First-principles data

[PBEsol] TiSnS₄, film, in (110) orientation,, slab thickness of about 8 Å, indexed in the ordered cell, S atoms nearest the surface replaced with Se: CBM depth below vacuum = 5.52 eV
[HSE06+D3(BJ)] indium sesquioxide (In₂O₃) (P3₁21), (0001) surface, 9.8 Å thin film: CBM depth below vacuum = 6.18 eV; vs expt.: In2O3 (Ia-3): electron affinity = 4.45 eV